PtAl2 (space group Fm-3m), La on Pt's site
functional: RPBE on r2SCAN geometries
remark: not checked against measurements
dissolution energy of La with elemental bulk La and Pt as reference states: 3.50 eV

polar Pca2₁ phase of HfO2 with 6.25 cat.% Y and compensating vacancies on 1.56% of O sites, (001) epitaxial film, +3% biaxial strain, alloy modeled by one Hf30Y2O63 SQS, polarization reversal of 32 formula units along the lowest path found without constraints
functional: PBEsol
remark: not checked against measurements; the path passes a structure below both polar states; its saddle is one of uniform reversal
polarization reversal barrier: 15.9 meV per formula unit